Simulation summary

crystal; symmetry; theory; n-type doping limit below the conduction-band bottom [eV]; p-type doping limit above the valence-band top [eV]
As2 Sn2 Te5; P-3m1, No. 164; the study of doping limits (r2SCAN+rVV10, against HSE06's band edges); 0.59; -0.30